Calculated properties

When Hg-doped Al Σ5 (210)[001] symmetric tilt grain boundary (fcc) (solute on the most highly compressed Al site, 0.89 nm² of boundary per solute atom) is calculated with r2SCAN (remark: this method missed its lab check), the segregation energy from substitutional solution in bulk aluminum (negative when the solute is bound) is 0.00 eV.

When the reaction CH3CH(CH3)NCHCNC(CH2)CH2* → CH3CH(CH2)NCHCNC(CH2)CH2* + H* on Ni(111) is calculated with harmonic transition-state theory on RPBE//rev-vdW-DF2, the log10 k<sub>f</sub>(200 °C) in s⁻¹ is 2.7, the log10 k<sub>f</sub>(300 °C) in s⁻¹ is 4.4, the log10 k<sub>f</sub>(400 °C) in s⁻¹ is 5.6 and the log10 of the reverse rate constant in s⁻¹ at 300 °C, per site at unit coverages is 8.4.

When the aqueous cleavage of the Si-H bond of Si(OH)2F-H by HF2⁻ (3 further explicit waters, etchant at 1 mol/L, associative path) is calculated with r2SCAN-D4/SMD//B3LYP-D4 (remark: this method missed its lab check), the G<sub>rel</sub> of the reactant complex (RC) at 25 °C, with the infinitely separated reactants set to zero is -2.6 kJ mol⁻¹, the relative Gibbs energy of TS1 (Si-F formation, 25 °C, separated reactants taken as zero) is 15.7 kJ mol⁻¹, the relative Gibbs energy of the intermediate adduct (25 °C, separated reactants taken as zero) is -2.1 kJ mol⁻¹, the G(TS2) − G(separated reactants) for the Si–H bond-breaking and H-transfer step at 25 °C is 32.4 kJ mol⁻¹ and the G(product complex) − G(separated reactants) at 25 °C is -104.4 kJ mol⁻¹.

We ran PBEsol on orthorhombic scandium palladium silicide (ScPdSi) (space group Pnma, no. 62) (relaxed using the r2SCAN functional, b the shortest axis and c the longest) and found that its areal ballistic conductance for transport normal to the (111) plane is 0.502 ×10¹⁵ S/m².

When the reaction [C2H3O2]* + MoCl5 → Cl* + [C2H3O2]MoCl4* at a full inhibitor layer of acetic acid (bound by AcOH → C2H3O2* + ½ H2; 6.7 per nm²) on clean copper (111) surface (simulation cell cross-section 1.48 nm²) is calculated with r2SCAN+rVV10 (remark: not checked against measurements; a higher saddle may lie on the way; an unconfirmed saddle; the adsorbed precursor is ionized, so this holds only at about one per cell), the activation barrier from the adsorbed state is 1.10 eV.

We ran r2SCAN+rVV10//rev-vdW-DF2 on the fragmentation of adsorbed COOH into CO and OH adspecies on Si-terminated Mo<sub>3</sub>Si(110) (remark: the same calculation in rev-vdW-DF2 missed its lab check; the saddle is mainly another motion than the bond's breaking) and found that its activation energy (E<sub>a</sub>) relative to the adsorbed reactant state is 0.71 eV.

When an Si2=N• dangling bond near the Si<sub>2</sub>N<sub>2</sub>O/Si(001) interface (4.6 Å into the amorphous Si2N2O from interface 1, total charge 0, reaction: N• + H2 → N-H + H) is calculated with r2SCAN + transition-state theory with a kT/h prefactor (remark: one path at one site in one model; not checked against measurements), the common logarithm of the zero-point-corrected back-reaction rate in s⁻¹ at 125 °C is 8.3 and the common logarithm of the zero-point-corrected back-reaction rate in s⁻¹ at 400 °C is 10.4.

When the band of the O-H stretch of weakly hydrogen-bonded OH bonded to Ga (one mode per cell) on amorphous InGaZnO<sub>4</sub> with 6.9 OH/nm² (supercell cross-section 1.2 nm²) is calculated with PBEsol (remark: not checked against measurements; one small patch, and a learned potential made the glass), the absolute IR intensity A per cell (E-field perpendicular to the surface) is 0.0 km/mol.

We ran harmonic transition-state theory on rev-vdW-DF2 on CHCHCCHCHC* → CCHCHCCHC* + H* on Co(0001) (remark: this method missed its lab check on barriers) and found that its log10 k<sub>f</sub>(200 °C) in s⁻¹ is 9.0, its log10 k<sub>f</sub>(300 °C) in s⁻¹ is 9.8, its log10 k<sub>f</sub>(400 °C) in s⁻¹ is 10.3 and its log10 of the reverse rate constant in s⁻¹ at 300 °C, per site at unit coverages is 9.0.

We ran ωB97X-D3(BJ) on gaseous WCl5(NEtMe)⁻ (doublet, anion of: pentachloro(ethylmethylamido)tungsten) and found that its center-to-ligand d<sub>min</sub>(W–Cl) is 2.351 Å, its max. central atom-ligand distance d(W-Cl) is 2.407 Å, its distance between the tungsten and nitrogen atoms is 1.934 Å, its Cl-W-Cl bond angle (min.) is 88 degrees, its largest Cl–W–Cl bond angle is 178 degrees and its Cl-W-N bond angle (min.) is 90 degrees.

When tetrakis(dimethylamido)hafnium adsorbed on a full inhibitor layer of butylamine (bound by BuNH2 → C4H11N*; 1.7 per nm²) on amorphous Si<sub>3</sub>N<sub>4</sub> with 4.3×10¹⁴ cm⁻² NH<sub>2</sub> and 4.3×10¹⁴ cm⁻² NH (1.16 nm² slab cell, gas phase at 10 Pa) is calculated with transition-state theory on rev-vdW-DF2//r2SCAN+rVV10 (remark: not checked against measurements; one patch of a glass that a learned potential made; the reference layer relaxed to a lower form; the slab has a lower form; with estimated vibrations), the log10 of the equilibrium site occupancy (fraction of sites) by the intact molecule at 250 °C, neglecting reactions is -11.7.

We ran PBE0-D3(BJ)/SMD//B3LYP-D4 on the aqueous cleavage of the Si-N bond of Si(OSiH3)2(OH)-NHSiH3 (a cluster model of silicon oxynitride) by HF2⁻ (3 further explicit waters, etchant at 1 mol/L, associative path) (remark: this method missed its lab check) and found that its G<sub>rel</sub> of the reactant complex (RC) at 25 °C, with the infinitely separated reactants set to zero is 15.0 kJ mol⁻¹, its relative Gibbs energy of TS1 (Si-F formation, 25 °C, separated reactants taken as zero) is 64.3 kJ mol⁻¹, its relative Gibbs energy of the intermediate adduct (25 °C, separated reactants taken as zero) is 15.5 kJ mol⁻¹, its G(TS2) − G(separated reactants) for the Si–N bond-breaking step at 25 °C is 19.9 kJ mol⁻¹ and its G(product complex) − G(separated reactants) at 25 °C is -10.6 kJ mol⁻¹.

When the reaction O-H* + HfCp2Cl2 → O-Hf(C5H5)Cl2* + CpH (HfCp2Cl2 = dichlorobis(cyclopentadienyl)hafnium) at a full inhibitor layer of butanethiol (bound by BuSH + OH* → C4H9S* + H2O; 3.3 per nm²), less one molecule per cell, on amorphous HfO<sub>2</sub> with 6.7 OH/nm² (1.19 nm² slab cell, gas phase at 10 Pa) is calculated with transition-state theory on optB88-vdW//r2SCAN+rVV10 (remark: not checked against measurements; from a constrained structure, not a true saddle; one patch of a glass that a learned potential made; with estimated vibrations), the log10 of the net rate per site in s⁻¹ at 150 °C, ignoring competing reactions is -4.9, the log10 of the net rate per site in s⁻¹ at 250 °C, ignoring competing reactions is -4.4 and the log10 of the net rate per site in s⁻¹ at 350 °C, ignoring competing reactions is -4.0.

When gaseous HfCpCl3 (N<sub>2</sub> bath gas at 100 Pa, reactant at 10 Pa) is calculated with unimolecular rate theory on ωB97M(2)//PBE0-D3(BJ) (remark: the same calculation in ωB97M-V missed its lab check on main-group rates), the upper bound on the total one-step unimolecular decomposition rate constant, as log10(k/s⁻¹), at 100 °C is -42.2, the upper bound on the total one-step unimolecular decomposition rate constant, as log10(k/s⁻¹), at 200 °C is -28.9, the upper bound on the total one-step unimolecular decomposition rate constant, as log10(k/s⁻¹), at 300 °C is -20.3, the upper bound on the total one-step unimolecular decomposition rate constant, as log10(k/s⁻¹), at 400 °C is -14.2 and the minimum possible temperature for the overall single-step unimolecular decomposition rate to reach 0.01 s⁻¹ is 775 °C.

We ran HSE06 on copper at an interstitial site in alpha-Al<sub>2</sub>O<sub>3</sub> (space group R-3c, no. 167) (in the energetically most favorable arrangement on its migration route) (remark: not checked against measurements) and found that its relaxation volume in charge state +1 with the Fermi level at the valence band maximum is 10.7 Å3 and its trace of the relaxation volume tensor for q = +1, E<sub>F</sub> at the CBM is 19.0 Å3.

We ran PBEsol ΔSCF on r2SCAN+rVV10 geometries on a C atom (in C14H16Ru; bonded to 2 H and 2 C; one of 2 alike) of reacted Ru(EtCp)2 (split into C14H16Ru (on Ru) and 2 × H (on Ru)) on adsorbate-free Ru(0001) (surface coverage 0.99 nm⁻²) (remark: not checked against measurements; other products may be lower; the hole is probably overscreened in this small cell; a charge-transfer final state, so the main line may lie higher) and found that its core-level C 1s binding-energy shift (relative to C bonded to 2 H and 2 C in gaseous Ru(EtCp)2, after adding the adsorbate-free surface's work function) is 0.35 eV.